Calculated properties

Formula, Symmetry, Method, Remark, Formation energy [eV/atom]
Mg3Sc3Pt2, P-62m, MS-PBEl, -, -0.7
CoNiB2, Pmn21, PET-OMat-S (machine-learned potential), -, -0.3
RhTi3Hf2, "R-3m, No. 166", hybrid DFT (HSE06), doubtful: it includes the strain energy of another functional's geometry, -0.4
Co2MoNb, "Cmmm, No. 65", MACE-MPA-0 (machine-learned potential), -, 0.0
Ge2Sb2S2Te3, "R3m, No. 160", rVV10, -, -0.2
2H-AlAuO2, -, DFT-LDA, -, -2.2
SnRbH, "P21/m, No. 11", DFT (r2SCAN), -, -0.3
LiBeAs, P-6m2, DFT (r2SCAN), -, 0.2
Ti3Si4, "I4/mmm, No. 139", r2SCAN+rVV10+SOC, -, -0.4
Pd2Mn, "Immm, No. 71", OFR2, not the ground state, -0.2
CuPt2Ti, "I4/mmm, No. 139", hybrid DFT (HSE06), -, -0.9
In3CuRh2Mg3, "P-62m, No. 189", hybrid DFT (HSE06), -, -0.4